First-principles data

single Mo atom on freestanding graphene with a H-terminated four-atom hole (one C and its three neighbours), one H on each of 6 rim atoms by RPBE on r²SCAN+rVV10 geometries (remark: the same calculation in r2SCAN+rVV10 missed its lab check; may not be converged) → energy at the penetration transition state, referenced to the free atom -0.85 eV, ETS for penetration vs. adatom on the pristine sheet -1.03 eV
one Nb atom on a free-standing pristine MoS2 monolayer with the trigonal prismatic 1H structure by r²SCAN+rVV10 (remark: this method missed its lab check) → energy at the penetration transition state, referenced to the free atom -0.47 eV, relative energy of the pass-through transition state (zero: Nb atom in its bulk) 6.29 eV
single Ir atom on suspended graphene with a hexavacancy (one C6 ring missing) whose 6 rim atoms are each saturated with one F by rev-vdW-DF2 on r²SCAN+rVV10 geometries (remark: the same calculation in r2SCAN+rVV10 missed its lab check; the highest hop lies on one face, not in the crossing) → energy at the penetration transition state, referenced to the free atom -0.70 eV, ETS for penetration vs. adatom on the pristine sheet 0.81 eV
single Re atom on suspended graphene with a hexavacancy (one C6 ring missing) whose 6 rim atoms are each saturated with one H by r²SCAN+rVV10 (remark: this method missed its lab check; a second code binds it more weakly) → energy at the penetration transition state, referenced to the free atom -0.19 eV